HISS run on Ba2Pd4CuSn3 (P-4m2), Sr_Ba, 1 out of 8 finished: near-Fermi-level density of states (DOS, window half-width ≈ 0.4 eV) = 0.446 states/eV per atom
HSE06 hybrid DFT run on Sr3Pt7Zn2 (C2/m), Ni_Zn, 1 out of 6 finished: near-Fermi-level density of states (DOS, window half-width ≈ 0.4 eV) = 0.389 states/eV per atom
SOGGA run on gold (Im-3m), Y_Au, 1 out of 32 finished: near-Fermi-level density of states (DOS, window half-width ≈ 0.4 eV) = 0.275 states/eV per atom
DFT (PBEsol) run on purple plague (AuAl2) (Fm-3m), Ag_Al, 1 out of 32 (remark: doubtful) finished: near-Fermi-level density of states (DOS, window half-width ≈ 0.4 eV) = 0.342 states/eV per atom